Computed values

monoclinic Ga<sub>3</sub>Al<sub>5</sub>N<sub>8</sub> [Pm], ordering with Pm symmetry, 58% of pairs unlike by DFT (PBEsol) -> E<sub>rel</sub> (reference: Pm ordering, 50% unlike pairs) -1.988 meV/atom